crystal	space group	system	theory	result
V2Pt3	Cmcm	-	hybrid DFT (HSE06)	average DOS within approximately ±0.2 eV of the Fermi level 0.652 states/eV per atom
Ti3Co4	I4/mmm, No. 139	-	AM05	average DOS within approximately ±0.2 eV of the Fermi level 1.320 states/eV per atom; DOS spin polarization near EF -39.21 %; maximum local spin moment 1.184 μB
Cd3HgS3Se	P4/mmm	-	DFT (PBEsol)	average DOS within approximately ±0.2 eV of the Fermi level 0.165 states/eV per atom; shear modulus (VRH average) 33.09 GPa; Hill Young's modulus EH 87.33 GPa; second-order elastic constant C11 129.8 GPa; second-order elastic constant C12 53.50 GPa; second-order elastic constant C13 53.76 GPa
TaMoN2	Pmma, No. 51	-	WC	average DOS within approximately ±0.2 eV of the Fermi level 0.453 states/eV per atom
Ni3CuAl2	P3m1, No. 156	-	hybrid DFT (HSE06)	average DOS within approximately ±0.2 eV of the Fermi level 0.404 states/eV per atom
Au3AgSn3	Cm	+1% biaxial strain in the (100) plane	TM	average DOS within approximately ±0.2 eV of the Fermi level 0.363 states/eV per atom; mean in-plane stress (negative in compression) 0.935 GPa
Nb2S3Te	-	free-standing 2D crystal, uniaxial Δa/a0 = +0.8%, with a the shortest lattice vector	r2SCAN+rVV10	average DOS within approximately ±0.2 eV of the Fermi level 0.736 states/eV per atom
Nb2MoIr	Fm-3m, No. 225	-	DFT (PBEsol)	average DOS within approximately ±0.2 eV of the Fermi level 0.849 states/eV per atom; average Fermi velocity 4.032 10⁵ m/s; shear modulus (VRH average) 99.64 GPa; Hill Young's modulus EH 264.9 GPa; second-order elastic constant C11 387.2 GPa; second-order elastic constant C12 194.5 GPa